Simulation summary

formula	system	functional	remark	Hf 4f7/2 BE (vs. E_vac of the adsorbate-free surface, one-point calibration to experiment) [eV]
bare monoclinic HfO2(-111)	surface Hf atom (bonded to 6 O, and to O of the adsorbate; 1.1 Å below the adsorbate-free surface's top heavy atom) beside intact adsorbed SiMe3(OMe), coverage 0.76 per nm²	HSE06 ΔSCF on r²SCAN+rVV10 geometries	its lab check passed, but had no case like this; its calibration, in a metal, may not carry over; less sure for a transition metal in a compound	21.90